Computed values

- La2InTe (R-3m): SevenNet-l3i5 (machine-learned potential) (remark: doubtful: it relaxed to a cell whose proportions differ from the given one's by over 8%) Hill shear modulus 17.98 GPa, E_Hill 46.34 GPa, elastic stiffness c11 56.22 GPa, elastic stiffness c12 17.13 GPa, elastic stiffness c13 32.60 GPa, elastic stiffness c33 55.32 GPa
- triclinic C4H15B11Br6Pb (P-1): rVV10 Hill shear modulus 5.87 GPa, E_Hill 15.27 GPa, Poisson's ratio from the Hill-averaged bulk and shear moduli 0.301
- Rb3CrH6 (Fm-3m): N12 Hill shear modulus 11.84 GPa, E_Hill 30.05 GPa, elastic stiffness c11 47.53 GPa, elastic stiffness c12 8.70 GPa, elastic stiffness c44 8.41 GPa, highest spin magnetic moment among all atomic sites 2.798 μB
- V6NiGa (Pm-3): SevenNet-0 (machine-learned potential) Hill shear modulus 44.45 GPa, E_Hill 122.3 GPa, elastic stiffness c11 223.2 GPa, elastic stiffness c12 134.9 GPa, elastic stiffness c44 44.67 GPa, Poisson's ratio from the Hill-averaged bulk and shear moduli 0.376
- orthorhombic BeCu2GeS4 (Aem2): SevenNet-0 (machine-learned potential) Hill shear modulus 28.22 GPa, E_Hill 74.97 GPa, maximum zone-centre vibrational frequency of the computational cell 528.5 cm^-1, ΔE vs. I-4 order 18.65 meV atom⁻¹, Poisson's ratio from the Hill-averaged bulk and shear moduli 0.329, polycrystalline longitudinal elastic wave velocity v_l 5.271 km s⁻¹
- ZnInSbSe (R3m): SevenNet-l3i5 (machine-learned potential) Hill shear modulus 14.94 GPa, E_Hill 40.00 GPa, elastic stiffness c11 58.97 GPa, elastic stiffness c12 30.10 GPa, elastic stiffness c13 30.10 GPa, elastic stiffness c33 74.97 GPa
- ZrSn2O6 (P-31m): r2SCAN Hill shear modulus 101.8 GPa, E_Hill 261.4 GPa, elastic stiffness c11 357.6 GPa, elastic stiffness c12 161.5 GPa, elastic stiffness c13 147.2 GPa
- cubic NaCaTlSn (F-43m): rev-vdW-DF2 Hill shear modulus 23.14 GPa, E_Hill 55.82 GPa, elastic stiffness c11 60.56 GPa, elastic stiffness c12 17.19 GPa, elastic stiffness c44 24.17 GPa
- Zn4SSe2Te (C222): PET-OMat-S (machine-learned potential) Hill shear modulus 26.91 GPa, E_Hill 69.23 GPa, Poisson's ratio from the Hill-averaged bulk and shear moduli 0.286, polycrystalline longitudinal elastic wave velocity v_l 4.244 km s⁻¹, shear sound speed (polycrystalline) 2.322 km s⁻¹, elastic Debye temperature θ_D 266.9 K
- ScTaNb (P3m1): MACE-MPA-0 (machine-learned potential) Hill shear modulus 42.93 GPa, E_Hill 114.8 GPa, elastic stiffness c11 181.0 GPa, elastic stiffness c12 104.2 GPa, elastic stiffness c13 71.91 GPa, elastic stiffness c33 200.7 GPa
- hexagonal Sc3RuRh2Ga3 (P-62m): SevenNet-l3i5 (machine-learned potential) Hill shear modulus 21.76 GPa, E_Hill 61.93 GPa, elastic stiffness c11 183.6 GPa, elastic stiffness c12 146.5 GPa, elastic stiffness c13 106.0 GPa, elastic stiffness c33 151.1 GPa
- Pd2Co3Pt2Ni (I-4m2): EAM (force field) Hill shear modulus 62.64 GPa, E_Hill 171.4 GPa, elastic stiffness c11 279.6 GPa, elastic stiffness c12 186.3 GPa, elastic stiffness c13 195.8 GPa, elastic stiffness c33 240.0 GPa
- Cs2MnF4 (I4/mmm): PBEsol Hill shear modulus 13.69 GPa, E_Hill 36.58 GPa, elastic stiffness c11 65.92 GPa, elastic stiffness c12 25.43 GPa, elastic stiffness c13 23.68 GPa, elastic stiffness c33 57.54 GPa
- triclinic Ge6H16O4P2 (P-1): SevenNet-l3i5+D3(BJ) (machine-learned potential) Hill shear modulus 9.16 GPa, E_Hill 23.65 GPa, Poisson's ratio from the Hill-averaged bulk and shear moduli 0.291
- Sc2AlN3 (Cmc21): PET-OMAD-S (machine-learned potential) Hill shear modulus 72.45 GPa, E_Hill 189.4 GPa, Poisson's ratio from the Hill-averaged bulk and shear moduli 0.307, polycrystalline longitudinal elastic wave velocity v_l 8.459 km s⁻¹, shear sound speed (polycrystalline) 4.461 km s⁻¹, elastic Debye temperature θ_D 647.1 K
- rhombohedral ZrHgS2 (R-3m): PET-OMAD-S (machine-learned potential) Hill shear modulus 15.41 GPa, E_Hill 38.45 GPa, elastic stiffness c11 90.72 GPa, elastic stiffness c12 17.10 GPa, elastic stiffness c13 4.03 GPa, elastic stiffness c33 30.95 GPa
- rhombohedral AuNi2IO6 (R3), lattice fixed to that of AgNi2IO6: PET-OMat-S (machine-learned potential) Hill shear modulus 32.18 GPa, E_Hill 88.68 GPa, elastic stiffness c11 204.1 GPa, elastic stiffness c12 113.6 GPa, elastic stiffness c13 77.10 GPa, elastic stiffness c33 164.1 GPa
- monoclinic MnCo6 (C2/m): MEAM (force field) Hill shear modulus 78.62 GPa, E_Hill 207.4 GPa, Poisson's ratio from the Hill-averaged bulk and shear moduli 0.319, polycrystalline longitudinal elastic wave velocity v_l 5.829 km s⁻¹, shear sound speed (polycrystalline) 3.006 km s⁻¹, elastic Debye temperature θ_D 448.7 K
- rhombohedral Hf2MnOs3 (R-3m): PET-OMat-S (machine-learned potential) Hill shear modulus 66.67 GPa, E_Hill 181.8 GPa, elastic stiffness c11 339.6 GPa, elastic stiffness c12 220.6 GPa, elastic stiffness c13 146.7 GPa, elastic stiffness c33 308.6 GPa
- NdBiSbO4Br (I4/mmm): MACE-MPA-0 (machine-learned potential) Hill shear modulus 27.83 GPa, E_Hill 74.40 GPa, elastic stiffness c11 199.1 GPa, elastic stiffness c12 51.22 GPa, elastic stiffness c13 37.12 GPa, elastic stiffness c33 88.72 GPa
- tetragonal Li5CoSeO2 (P4/mmm): MACE-MPA-0 (machine-learned potential) Hill shear modulus 30.05 GPa, E_Hill 75.48 GPa, elastic stiffness c11 93.88 GPa, elastic stiffness c12 15.14 GPa, elastic stiffness c13 38.80 GPa, elastic stiffness c33 94.64 GPa
- rock-salt YTe (Fm-3m): PET-OMat-S (machine-learned potential) Hill shear modulus 15.72 GPa, E_Hill 43.37 GPa, elastic stiffness c11 144.7 GPa, elastic stiffness c12 17.71 GPa, elastic stiffness c44 2.72 GPa, Poisson's ratio from the Hill-averaged bulk and shear moduli 0.380
- hexagonal V3GaC2 (P63/mmc): PET-OMat-S (machine-learned potential) Hill shear modulus 128.9 GPa, E_Hill 311.8 GPa, elastic stiffness c11 342.7 GPa, elastic stiffness c12 78.15 GPa, elastic stiffness c13 118.4 GPa, elastic stiffness c33 293.5 GPa
- trigonal CsLuZnF6 (P312): PBEsol Hill shear modulus 12.14 GPa, E_Hill 32.32 GPa, elastic stiffness c11 63.61 GPa, elastic stiffness c12 36.84 GPa, elastic stiffness c13 19.04 GPa